Cr$_4$Al$_{11}$ (No. 2), +2.4% uniaxial deformation along [100] by DFT-PBEsol → near-Fermi-level density of states (DOS, window half-width ≈ 0.4 eV) 0.556 states/eV per atom, spin polarization P close to the Fermi level -23.40 %, maximum spin magnetic moment on a single atom 1.573 μB, energy relative to the unstrained structure 4.386 meV/atom, σ (uniaxial, tension positive) 4.179 GPa
La4IrO7 (C2/m), -4.5% uniaxial strain along [010], other dimensions held by DFT-PBEsol → near-Fermi-level density of states (DOS, window half-width ≈ 0.4 eV) 0.118 states/eV per atom, energy relative to the unstrained structure 34.13 meV/atom, σ (uniaxial, tension positive) -16.68 GPa
MgFeSn (No. 129), up-up-down-down antiferromagnetic order by BLYP → near-Fermi-level density of states (DOS, window half-width ≈ 0.4 eV) 0.824 states/eV per atom, maximum spin magnetic moment on a single atom 2.503 μB
W$_4$PtGaS$_8$ (No. 216) by DFT-HSE06 (remark: doubtful: the average over energy may be far from the value at the Fermi level itself, and can even change the other way) → near-Fermi-level density of states (DOS, window half-width ≈ 0.4 eV) 0.397 states/eV per atom
TaNb$_5$P$_6$ (No. 38), -3% biaxial strain parallel to (100), zero out-of-plane strain by SCAN → near-Fermi-level density of states (DOS, window half-width ≈ 0.4 eV) 0.246 states/eV per atom
La$_3$CdO$_4$ (No. 166), at the lattice parameters of Cm3CdO4 by LDA+U → near-Fermi-level density of states (DOS, window half-width ≈ 0.4 eV) 0.328 states/eV per atom
Mg$_2$Sc$_2$Pd$_3$Pt$_9$ (No. 8), Cm ordering, 42% unlike pairs by BEEF-vdW → near-Fermi-level density of states (DOS, window half-width ≈ 0.4 eV) 0.781 states/eV per atom
sigma-Ta$_2$Al, +1% uniaxial deformation along [100] by optPBE-vdW → near-Fermi-level density of states (DOS, window half-width ≈ 0.4 eV) 0.646 states/eV per atom
pyrite IrO$_2$ by DFT (LDA) → near-Fermi-level density of states (DOS, window half-width ≈ 0.4 eV) 0.592 states/eV per atom, Hill-averaged shear modulus G$_H$ 163.8 GPa, VRH Young's modulus 427.3 GPa, stiffness matrix element C11 543.9 GPa, stiffness matrix element C12 274.9 GPa, stiffness matrix element C44 186.8 GPa
Zr$_3$Ni$_4$Ge$_4$ (No. 71), applied [100]–[010] shear of +1.5% by DFT-r2SCAN → near-Fermi-level density of states (DOS, window half-width ≈ 0.4 eV) 0.404 states/eV per atom, energy relative to the unstrained structure 1.213 meV/atom, shear stress component 1.727 GPa
In4SnSe8 (R3m), +1.5% uniaxial strain along [1-100] by DFT (LDA) → near-Fermi-level density of states (DOS, window half-width ≈ 0.4 eV) 0.407 states/eV per atom
PI5 (P4/nmm) by rev-vdW-DF2 (remark: doubtful) → near-Fermi-level density of states (DOS, window half-width ≈ 0.4 eV) 0.770 states/eV per atom
Ni2Cu4Al9 (P-3m1), at 5 GPa by DFT-r2SCAN → near-Fermi-level density of states (DOS, window half-width ≈ 0.4 eV) 0.209 states/eV per atom
HfTe$_5$ (No. 63), in the CrTe$_5$ lattice by rVV10 → near-Fermi-level density of states (DOS, window half-width ≈ 0.4 eV) 0.253 states/eV per atom, Hill-averaged shear modulus G$_H$ 15.22 GPa, VRH Young's modulus 40.19 GPa, ν$_{VRH}$ 0.320
ordered Zr$_{0.75}$Hf$_{0.25}$Se$_{0.5}$Te$_{1.5}$ (No. 10) by r2SCAN+rVV10 → near-Fermi-level density of states (DOS, window half-width ≈ 0.4 eV) 0.210 states/eV per atom
AsO$_2$ (No. 53), P = 3 GPa by rev-vdW-DF2 → near-Fermi-level density of states (DOS, window half-width ≈ 0.4 eV) 0.039 states/eV per atom
VO$_2$ (No. 60) by DFT-r2SCAN → near-Fermi-level density of states (DOS, window half-width ≈ 0.4 eV) 0.339 states/eV per atom, spin polarization P close to the Fermi level 99.96 %, maximum spin magnetic moment on a single atom 1.141 μB
Y2V2O7 (Fd-3m) by DFT-r2SCAN (remark: doubtful) → near-Fermi-level density of states (DOS, window half-width ≈ 0.4 eV) 0.466 states/eV per atom
Ga$_2$Al$_3$O$_8$ (No. 12), [100] axis strained by -1.5%, remaining dimensions unchanged by SG4 → near-Fermi-level density of states (DOS, window half-width ≈ 0.4 eV) 0.376 states/eV per atom
V$_2$Ta$_3$Si$_4$ (No. 14) by DFT-HSE06 → near-Fermi-level density of states (DOS, window half-width ≈ 0.4 eV) 0.474 states/eV per atom
W4PdGaS8 (F-43m) by HSE12s (remark: doubtful: the average over energy may be far from the value at the Fermi level itself, and can even change the other way) → near-Fermi-level density of states (DOS, window half-width ≈ 0.4 eV) 0.403 states/eV per atom
Mg4Hg2STe5 (P3m1), at 3 GPa by DFT-PBEsol → near-Fermi-level density of states (DOS, window half-width ≈ 0.4 eV) 0.291 states/eV per atom
Ag$_2$PdAuSn$_2$ (No. 129), in the Cu$_2$PdAuSn$_2$ lattice by rMS-RPBEl → near-Fermi-level density of states (DOS, window half-width ≈ 0.4 eV) 0.305 states/eV per atom
Ge5Si5C4 (R3m), at 2 GPa by DFT-PBEsol → near-Fermi-level density of states (DOS, window half-width ≈ 0.4 eV) 0.214 states/eV per atom
ordered TiCoSi$_{0.5}$Ge$_{0.5}$ (No. 6), Pm ordering, 58% unlike pairs by r2SCAN+rVV10 → near-Fermi-level density of states (DOS, window half-width ≈ 0.4 eV) 0.706 states/eV per atom
Pt$_2$Ni$_3$CoAl$_6$ (No. 38) by DFT-r2SCAN → near-Fermi-level density of states (DOS, window half-width ≈ 0.4 eV) 0.387 states/eV per atom, spin polarization P close to the Fermi level -8.84 %, maximum spin magnetic moment on a single atom 1.063 μB
Ir3Ge7-type Mo$_3$Sb$_7$, [001] axis strained by +2%, remaining dimensions unchanged by DFT-r2SCAN → near-Fermi-level density of states (DOS, window half-width ≈ 0.4 eV) 0.805 states/eV per atom, energy relative to the unstrained structure 4.434 meV/atom, σ (uniaxial, tension positive) 3.202 GPa
Mn$_4$Co$_8$SnPb$_3$ (No. 221) by DFT-r2SCAN → near-Fermi-level density of states (DOS, window half-width ≈ 0.4 eV) 0.591 states/eV per atom, spin polarization P close to the Fermi level -9.92 %, maximum spin magnetic moment on a single atom 3.584 μB
Fe$_2$IrZn (No. 65), UUD spin structure by DFT-r2SCAN (remark: doubtful: it relaxed to a cell whose proportions differ from the given one's by over 8%) → near-Fermi-level density of states (DOS, window half-width ≈ 0.4 eV) 0.682 states/eV per atom, spin polarization P close to the Fermi level -16.19 %, maximum spin magnetic moment on a single atom 3.087 μB, energy relative to the FM-initialized state 102.2 meV per Fe atom
Ca2LaIn9 (I4/mmm), I4/mmm order with 67% unlike pairs by DFT-HSE06 → near-Fermi-level density of states (DOS, window half-width ≈ 0.4 eV) 0.449 states/eV per atom
NpNi$_2$Ge$_2$ (No. 123), +1% uniaxial deformation along [001] by PBEsol+SOC (remark: doubtful) → near-Fermi-level density of states (DOS, window half-width ≈ 0.4 eV) 1.785 states/eV per atom, maximum spin magnetic moment on a single atom 3.101 μB, largest absolute orbital contribution to an atom's magnetic moment 3.229 μB
AcMnTeO$_6$ (No. 163) by DFT-PBEsol (remark: doubtful: the average over energy may be far from the value at the Fermi level itself, and can even change the other way) → near-Fermi-level density of states (DOS, window half-width ≈ 0.4 eV) 0.334 states/eV per atom